GFN1-xTB (tight binding) predicts that trigonal Ga2Al4PAs5 (#156) (under +3.6% shear between [0001] and [1-100]) has a strain energy E_s of 2.171 meV atom⁻¹ and a stress in shear of 0.861 GPa.
SevenNet-l3i5 (machine-learned potential) gives orthorhombic zinc silicon nitride (+1% (001) biaxial strain) a strain energy E_s of 2.866 meV atom⁻¹ and an average in-plane normal stress (+ tensile, − compressive) of 4.266 GPa.
PET-OMat-S (machine-learned potential) gives hexagonal TiSiO4 (titanium orthosilicate) (#187) (-0.5% uniaxial deformation along [11-20]) a strain energy E_s of 0.121 meV atom⁻¹ and a tension-positive uniaxial stress of -0.383 GPa.
MACE-MPA-0+D3(BJ) (machine-learned potential) gives rhombohedral Zn2SnGeO6 (#146) (-1.5% uniaxial deformation along [0001]) a strain energy E_s of 1.562 meV atom⁻¹ and a tension-positive uniaxial stress of -3.114 GPa.
PET-MAD-S 1.6 (machine-learned potential) gives rutile (titanium dioxide) (+3% (100) biaxial strain) a strain energy E_s of 18.80 meV atom⁻¹ and an average in-plane normal stress (+ tensile, − compressive) of 9.819 GPa.
PET-OMat-S (machine-learned potential) predicts that paraelectric SnPS3 (+1.5% (001) biaxial strain, out-of-plane dimension fixed) has a strain energy E_s of 1.521 meV atom⁻¹ and an average in-plane normal stress (+ tensile, − compressive) of 0.620 GPa.
PBE+D3(BJ) predicts that zinc-blende GaAs (F-43m) (+1.5% biaxial strain in the (001) plane) has a strain energy E_s of 3.519 meV atom⁻¹ and an average in-plane normal stress (+ tensile, − compressive) of 1.582 GPa.
rigid-ion Morse (force field) predicts that rhombohedral MnTiO3 (manganese titanate) (#161) (+3% (0001) biaxial strain) has a strain energy E_s of 20.94 meV atom⁻¹ and an average in-plane normal stress (+ tensile, − compressive) of 10.04 GPa.
rigid-ion Morse (force field) gives α-chromium(III) oxide (-2% (0001) biaxial strain) a strain energy E_s of 10.26 meV atom⁻¹ and an average in-plane normal stress (+ tensile, − compressive) of -8.517 GPa.
PBE predicts that triclinic SiGe3N4O2 (#1) (-0.8% uniaxial deformation along [010]) has a strain energy E_s of 0.425 meV atom⁻¹ and a tension-positive uniaxial stress of -1.207 GPa.
PET-OMat-S (machine-learned potential) predicts that ThRu3Si2 (P6/mmm) (+2% biaxial strain in the (11-20) plane) has a strain energy E_s of 14.30 meV atom⁻¹ and an average in-plane normal stress (+ tensile, − compressive) of 6.373 GPa.
PBE+D3(BJ) predicts that Zn4S3O (P3m1) (+1% biaxial strain in the (0001) plane) has a strain energy E_s of 1.887 meV atom⁻¹ and an average in-plane normal stress (+ tensile, − compressive) of 1.449 GPa.
LDA gives trigonal Co2Au3In3 (#156) (-3% uniaxial deformation along [0001]) (remark: doubtful) a strain energy E_s of 1.754 meV atom⁻¹.
PBE0 predicts that trigonal K2PtC2 (#164) (+1% (0001) biaxial strain) (remark: doubtful: it includes the strain energy of another functional's geometry) has a strain energy E_s of 0.866 meV atom⁻¹.
PET-OMat-S (machine-learned potential) gives tetragonal zirconium oxysulfide (#129) (+0.75% (001) biaxial strain) a strain energy E_s of 1.399 meV atom⁻¹ and an average in-plane normal stress (+ tensile, − compressive) of 2.181 GPa.
PBEsol gives trigonal InGaSb2 (#156) (-3% (10-10) biaxial strain) a strain energy E_s of 17.00 meV atom⁻¹ and an average in-plane normal stress (+ tensile, − compressive) of -2.822 GPa.
PET-OMAD-S (machine-learned potential) gives cubic Li3Cd (#225) (+1.5% uniaxial deformation along [111]) a strain energy E_s of 0.525 meV atom⁻¹ and a tension-positive uniaxial stress of 0.642 GPa.
SevenNet-l3i5 (machine-learned potential) predicts that monoclinic In2AlGaMg2O8 (#6) (+3% uniaxial deformation along [001]) has a strain energy E_s of 5.369 meV atom⁻¹ and a tension-positive uniaxial stress of 4.889 GPa.
PBE predicts that tetragonal Na2CaOF2 (#123) (+0.5% (001) biaxial strain) has a strain energy E_s of 0.266 meV atom⁻¹ and an average in-plane normal stress (+ tensile, − compressive) of 0.441 GPa.
SevenNet-0 (machine-learned potential) predicts that TaNi3 (Pmmn) (+1.5% uniaxial strain along [001]) has a strain energy E_s of 1.366 meV atom⁻¹ and a tension-positive uniaxial stress of 2.381 GPa.
r2SCAN predicts that tetragonal AlBN2 (#115) (-3.6% (001) biaxial strain) has a strain energy E_s of 37.51 meV atom⁻¹ and an average in-plane normal stress (+ tensile, − compressive) of -21.52 GPa.
PET-MAD-S 1.6 (machine-learned potential) predicts that rhombohedral Pt3NiAl4 (#146) (+2% uniaxial deformation along [1-100]) has a strain energy E_s of 3.453 meV atom⁻¹ and a tension-positive uniaxial stress of 3.827 GPa.
GFN1-xTB (tight binding) gives hexagonal SiGe (#187) (-0.8% uniaxial deformation along [11-20]) a strain energy E_s of 0.543 meV atom⁻¹ and a tension-positive uniaxial stress of -0.942 GPa.
r²SCAN+rVV10 predicts that cubic aluminum antimonide (+0.8% uniaxial deformation along [110]) has a strain energy E_s of 0.484 meV atom⁻¹ and a tension-positive uniaxial stress of 0.667 GPa.